Calculated properties

Ti4PAsSb2 (P2/m, monoclinic) / r²SCAN / DOS near EF (about ±0.2 eV): 0.647 states/eV per atom